Computed values

According to r2SCAN meta-GGA, an H atom (of a hydroxyl; nearest O at 1.006 and 1.50 Å; its O has Ga at 1.85 Å (which has 4 O), Ga at 2.01 Å (6 O)) at interstitial H (charge -1; as a hydroxyl; nearest metals Ga at 2.2 Å, Ga at 2.5 Å, Ga at 2.7 Å, Zn at 2.8 Å and In at 3.0 Å) in amorphous InGaZnO4 (a-InGaZnO4) (remark: such values missed their lab check, which had only other elements; a learned potential made the glass; metals trap two of the electrons, and in HSE06 such forms are almost never as stable as charge +1; includes a lasting rearrangement of the glass) has a quadrupole coupling C_Q of ²H of 0.176 MHz and a field-gradient asymmetry η of 0.10. At the HSE06 on r2SCAN geometries level, an H atom (neighbours Zn at 1.69 Å (which has 4 O), In at 1.91 Å (5 O); nearest O at 2.48 and 2.49 Å) at interstitial H (charge -1; as H on metal; nearest metals Zn at 1.7 Å, In at 1.9 Å, In at 2.6 Å, Zn at 2.7 Å and In at 3.0 Å) in non-crystalline In–Ga–Zn oxide with [In]:[Ga]:[Zn] = 2:1:1 (remark: such values missed their lab check, which had only other elements; a learned potential made the glass; usually not the lowest form at this charge) shows a quadrupole coupling C_Q of ²H of 0.044 MHz and a field-gradient asymmetry η of 0.52.